Calculated properties

formula, space group, case, method, median speed (heat carriers along the worst direction) [km/s], median lifetime (heat carriers along the worst direction) [ps]
vanadium(II) bromide, "P3̄m1, No. 164", for T = 300 K, r²SCAN+U+rVV10, 1.1, 26